orthorhombic bismuth trioxide (Bi2O3) in #56 by Meep, on r2SCAN with the gap of HSE06 => efficiency of one zone of a flat lens at a wavelength of 532 nm 43.1 %
Aurivillius-phase BBN by Meep, on r2SCAN with the gap of HSE06 => efficiency of one zone of a flat lens at a wavelength of 532 nm 54.3 %
cubic lead zirconate titanate 50/50 (Pb2ZrTiO6) in #225 by Meep, on r2SCAN with the gap of HSE06 => efficiency of one zone of a flat lens at a wavelength of 532 nm 67.8 %
orthorhombic Ti2CaSrO6 in #26 by Meep, on r2SCAN with the gap of HSE06 => efficiency of one zone of a flat lens at a wavelength of 532 nm 43.9 %
triclinic CsGeTaS5 in #2 by Meep, on r2SCAN with the gap of HSE06 => efficiency of one zone of a flat lens at a wavelength of 532 nm 18.9 %
tetragonal TiHf3Ra4O12 in #123 by Meep, on r2SCAN with the gap of HSE06 => efficiency of one zone of a flat lens at a wavelength of 532 nm 35.7 %
chalcopyrite BeSiAs2 by Meep, on r2SCAN+rVV10 with the gap of HSE06 => efficiency of one zone of a flat lens at a wavelength of 532 nm 83.7 %
β-tricalcium dinitride by Meep, on r2SCAN with the gap of HSE06 => efficiency of one zone of a flat lens at a wavelength of 532 nm 32.3 %
CaTeO3 in P21 by Meep, on r2SCAN with the gap of HSE06 => efficiency of one zone of a flat lens at a wavelength of 532 nm 18.9 %
rhombohedral magnesium orthotellurate (Mg3TeO6) in #148 by Meep, on r2SCAN with the gap of HSE06 => efficiency of one zone of a flat lens at a wavelength of 532 nm 14.8 %
orthorhombic Ag2GeTeS2 in #44 by Meep, on r2SCAN+rVV10 with the gap of HSE06 => efficiency of one zone of a flat lens at a wavelength of 532 nm 13.9 %
monoclinic SnGeS3 in #14, gap: HSE06, wavelength: 532, pitch: 239, height: 266 by an index that was given by hand (remark: with an index that was given by hand) => efficiency of one zone of a flat lens at a wavelength of 532 nm 77.8 %, film refractive index at 532 nm 2.98, k (film, λ = 532 nm) 0.00
rhombohedral SrBa2TeO6 in #148 by Meep, on r2SCAN with the gap of HSE06 => efficiency of one zone of a flat lens at a wavelength of 532 nm 20.5 %
orthorhombic tellurium(IV) oxide (TeO2) in #19 by Meep, on r2SCAN+rVV10 with the gap of HSE06 => efficiency of one zone of a flat lens at a wavelength of 532 nm 41.3 %
trigonal TiYSbO6 in #149 by Meep, on r2SCAN with the gap of HSE06 => efficiency of one zone of a flat lens at a wavelength of 532 nm 27.9 %
monoclinic Al3GaN4 in #6 by Meep, on r2SCAN with the gap of HSE06 => efficiency of one zone of a flat lens at a wavelength of 532 nm 30.7 %
orthorhombic Ti5CaO11 in #62 by Meep, on r2SCAN with the gap of HSE06 => efficiency of one zone of a flat lens at a wavelength of 532 nm 41.2 %
Ca2PbO4 in Pbam by Meep, on r2SCAN+rVV10 with the gap of HSE06 => efficiency of one zone of a flat lens at a wavelength of 532 nm 33.4 %
monoclinic MoCu2O5 in #12, gap: HSE06, wavelength: 532, pitch: 239, height: 266 by an index that was given by hand (remark: with an index that was given by hand) => efficiency of one zone of a flat lens at a wavelength of 532 nm 37.7 %, film refractive index at 532 nm 2.20, k (film, λ = 532 nm) 0.00
orthorhombic dicalcium stannate (Ca2SnO4) in #55 by Meep, on r2SCAN+rVV10 with the gap of HSE06 => efficiency of one zone of a flat lens at a wavelength of 532 nm 20.6 %
wurtzite gallium mononitride in #186 by Meep, on r2SCAN with the gap of HSE06 => efficiency of one zone of a flat lens at a wavelength of 532 nm 45.4 %
cubic GaIn3O6 in #206 by Meep, on r2SCAN with the gap of HSE06 => efficiency of one zone of a flat lens at a wavelength of 532 nm 28.2 %
orthorhombic AuK3Ge4 in #59 by Meep, on r2SCAN with the gap of HSE06 => efficiency of one zone of a flat lens at a wavelength of 532 nm 10.6 %
monoclinic gallium sesquitelluride (Ga2Te3) in #9 by Meep, on r2SCAN with the gap of HSE06 => efficiency of one zone of a flat lens at a wavelength of 532 nm 9.9 %
orthorhombic Zr2PbCaO6 in #26 by Meep, on r2SCAN with the gap of HSE06 => efficiency of one zone of a flat lens at a wavelength of 532 nm 42.8 %
triclinic Zn7Ba2F18 in #2 by Meep, on r2SCAN with the gap of HSE06 => efficiency of one zone of a flat lens at a wavelength of 532 nm 7.5 %
monoclinic strontium tellurite (SrTeO3) in #14 by Meep, on r2SCAN with the gap of HSE06 => efficiency of one zone of a flat lens at a wavelength of 532 nm 21 %
ferroelectric lithium metatantalate in #161 by Meep, on r2SCAN with the gap of HSE06 => efficiency of one zone of a flat lens at a wavelength of 532 nm 33.7 %
rhombohedral bismuth scandium oxide (BiScO3) in #161 by Meep, on r2SCAN with the gap of HSE06 => efficiency of one zone of a flat lens at a wavelength of 532 nm 50.4 %
ZrMo2O8 in Pmn21 by Meep, on r2SCAN with the gap of HSE06 => efficiency of one zone of a flat lens at a wavelength of 532 nm 24.4 %
Te3SeO8 in P-1 by Meep, on r2SCAN+rVV10 with the gap of HSE06 => efficiency of one zone of a flat lens at a wavelength of 532 nm 42.8 %
cubic Zn3CdSe4 in #215, gap: G0W0, wavelength: 532, pitch: 239, height: 266 by Meep, on r2SCAN+rVV10 with the gap of G0W0 from r2SCAN => efficiency of one zone of a flat lens at a wavelength of 532 nm 67.5 %